{"formula": "As4 Ga4 In1 Sb1", "sg": "Cm, #8", "xc": "GAM", "remark": "doubtful: the gap is so narrow that the bands may be crossed or inverted", "theoretical band gap [eV]": 0.12}